Within r2SCAN-D4//ωB97X-D3(BJ), gas-phase silyl group transfer between MoO2Br2 and Si2H6 producing MoO2(SiH3)Br and SiH3Br (remark: not checked against measurements; a species has a lower, rearranged form) is found to have a heat of reaction ΔH at 298 K of 44.2 kJ mol⁻¹. Within ωB97M-V//PBE0-D3(BJ), the gas-phase reaction SiF3CH3 → CH3 + SiF3 is found to have a ΔH_rxn at 298 K of 435.6 kJ mol⁻¹. Within PW6B95-D3(BJ)//ωB97X-D3(BJ), the gas-phase abstraction Ru(C2H5)Cp(CO)2 + NH2 → Ru(CH3CH)Cp(CO)2 + NH3 (remark: the same calculation in ωB97M-V missed its lab check on transition metals' reaction enthalpies) is found to have a heat of reaction ΔH at 298 K of -44.9 kJ mol⁻¹. Within ωB97M-V//ωB97X-D3(BJ), the gas-phase oxidative addition Rh(C2H4)Cp + SiH2Cl2 → RhH(SiHCl2)(C2H4)Cp (remark: this method missed its lab check on transition metals' reaction enthalpies) is found to have a heat of reaction ΔH at 298 K of -199.1 kJ mol⁻¹, a Gibbs free energy change for the reaction at 100 °C and 1 bar of -132.0 kJ mol⁻¹, a Gibbs free energy change for the reaction at 200 °C and 1 bar of -113.4 kJ mol⁻¹, a Gibbs free energy change for the reaction at 300 °C and 1 bar of -94.8 kJ mol⁻¹ and a Gibbs free energy change for the reaction at 400 °C and 1 bar of -76.3 kJ mol⁻¹.